First-principles data

formula	space group	theory	result
Sc2MoO6	P-31m	r2SCAN+rVV10	ρ_calc 4.65 g/cm³; ΔE vs. competing phases 123 meV per atom; cohesive energy 6.51 eV per atom
LuOBr (lutetium oxybromide)	P4/nmm, no. 129	vdW-DF3-opt2	ρ_calc 7.69 g/cm³; ΔE vs. competing phases 20 meV per atom
CsKAsP₂	Fmmm, no. 69	r2SCAN	ρ_calc 3.00 g/cm³; ΔE vs. competing phases 24 meV per atom; cohesive energy 2.79 eV per atom
NbNi3	P63/mmc	PBEsol	ρ_calc 9.39 g/cm³; N(EF) 0.56 per eV per atom